Simulation summary

1. ordered Cd0.5Zn0.5S0.2Se0.8 [Cm, No. 8]: PET-MAD-S 1.6 (machine-learned potential) cell volume per atom 24.9 Å^3/atom
2. GeTiO3 [R-3, No. 148], -2% biaxial strain in the (0001) plane: vdW-DF2 cell volume per atom 14.9 Å^3/atom